DFT results

When hexagonal CaIrB in P-6m2 is calculated with r2SCAN, the net magnetic moment μ is 0.00 Bohr magnetons per atom.